Computed values

crystal & space group & case & theory & remark & ΔE (vs. Pnma phase) [meV/atom] \\
\hline
ZrGe & P6$_{3}$/mmc, #194 & started as wurtzite & LAK & doubtful: it includes the strain energy of another functional's geometry & 408.1 \\
CSe$_{2}$ & P4$_{2}$/mnm, #136 & - & rVV10 & - & 22.83 \\
B2 CaCd & Pm$\bar{3}$m, #221 & - & WC & doubtful: it includes the strain energy of another functional's geometry & -48.29 \\
HfSi & Fm$\bar{3}$m, #225 & - & HSE06 & doubtful: it includes the strain energy of another functional's geometry & 273.2 \\